Computed values

When rutile palladium dioxide is calculated with r2SCAN+rVV10//rev-vdW-DF2 (remark: not checked against measurements; counts from a falsely ferromagnetic state of an element; has imaginary modes; open d shells are described poorly without a U), the harmonic free energy of formation at 200 °C (from solid Pd and O2 gas at 1 bar) is -0.175 eV/atom, the harmonic free energy of formation at 300 °C (from solid Pd and O2 gas at 1 bar) is -0.119 eV/atom and the harmonic free energy of formation at 400 °C (from solid Pd and O2 gas at 1 bar) is -0.065 eV/atom.